[PBEsol] B1 CsI, -3% equibiaxial strain in (001): crystal density = 4.080 g/cm^3, average nearest-neighbor distance = 3.708 Å, shortest bond length from Cs to its first coordination sphere = 3.708 Å, d_max from Cs to its first coordination shell = 3.846 Å, lattice strain Δd/d_0 of the (001) planes = 0.636 % [observed: unstrained CsI (CsCl structure, Pm-3m): density = 4.52 g/cm³ (295 K)]
[GW (G0W0 from PBE)] alpha-GeTe, +3% equibiaxial strain in (0001): calculated bandgap energy = 0.4 eV [observed: unstrained GeTe (R3m): optical gap = 0.8 eV (crystalline, approximate absorption edge, probably Burstein-shifted above the true gap)]
[PET-MAD-S 1.6 (machine-learned potential)] Pd2Te2SeS in Pm: B_0 = 52 GPa
[PBEsol] Zn3SnTe4 in P4/mmm: N(E) within ~0.2 eV of E_F = 0.312 states/eV per atom
[LDA] MnS in P63/mmc (remark: doubtful): N(E) within ~0.2 eV of E_F = 0.199 states/eV per atom
[PET-MAD-S 1.6+D3(BJ) (machine-learned potential)] double perovskite YNaCs2F6: B_0 = 40 GPa
[LDA] InGaN2 in P-4m2, +0.5% biaxial strain in the (001) plane: mean atomic volume = 13 Å3/atom
[r²SCAN] ordered Sn0.5Si0.5P in P3m1: lowest zone-center optical phonon frequency (negative if imaginary) = 75.13 cm⁻¹
[RPBE] Pd3Pt3CoMn in P-4m2, -3.6% uniaxial deformation along [001]: calculated bandgap energy = 0.0 eV
[MACE-MPA-0 (machine-learned potential)] ZnGa2O4 spinel: mean atomic volume = 11 Å3/atom
[PW91] FeCuSe2 in R-3m, C2/m before relaxation (remark: doubtful: it includes the strain energy of another functional's geometry): heat of formation = 0.0 eV/atom
[PBE] InPtK in F-43m: N(E) within ~0.2 eV of E_F = 0.466 states/eV per atom, average Fermi velocity = 4.547 10⁵ m/s